First-principles data

formula  case  method  remark  ⁸⁹Y isotropic hyperfine coupling constant [MHz]  Y-89 axial HFCC b (A∥ = a_iso + 2b) [MHz]
C-type Y2O3  pair made of a fluorine-for-oxygen substitution and a vacant oxygen site, charge 0, spin 1/2, about C1 symmetry, nucleus: Y with 4 O at 2.22 to 2.35 Å and 1 F at 2.58 Å, with the most spin  hybrid DFT (HSE06)  hardly checked against measurements for such a metal; the orbital term is left out, and may be large; the isotropic part lacks core polarization  -38.8  -4.47